Simulation summary

According to HSE06 hybrid DFT, monoclinic Li2HgGeSe2S2 [C2, monoclinic] has a calculated band gap Eg of 2.3 eV.
According to HSEsol, K2MgSiSe4 [C2] has a calculated band gap Eg of 3.4 eV.
At the HSE06 hybrid DFT level, orthorhombic (ClOF2)(PF6) [Pna21, orthorhombic] shows a calculated band gap Eg of 5.5 eV.
At the HSE06 hybrid DFT level, rhombohedral MgGa2Te2S2 [R-3m, rhombohedral] shows a calculated band gap Eg of 2.2 eV.
According to HSE06 hybrid DFT, orthorhombic Rb3AuSn4 [Pmmn, orthorhombic] has a calculated band gap Eg of 1.0 eV.
According to G0W0 with spin-orbit coupling, AuAsS [Pca21] has a calculated band gap Eg of 0.7 eV.
As measured, ZnSnO3 (R3c) has a band gap of 3.4 eV. According to HSE06 hybrid DFT, LiNbO3-type ZnSnO3 has a calculated band gap Eg of 3.1 eV.
Experimentally, CuGaSnSe4 (tetragonal) has a band gap of 1.42 eV. At the HSE06 hybrid DFT level, tetragonal CuGaSnSe4 [I-4, tetragonal] shows a calculated band gap Eg of 1.4 eV.